1. Ga7P3As3Sb (space group Cm), point defect P_{As} (q = 0) (site 2 of 3), 42-atom host supercell: DFT (r2SCAN) mean outward shift of the defect site's first shell of neighbours -0.065 Å, largest shift of a host atom 0.065 Å
2. (010) VW4Si10 surface (space group Fmmm), slab thickness = 7.8 Å: r²SCAN+SOC (remark: doubtful: it includes the strain energy of another functional's geometry) surface energy 2.55 J/m²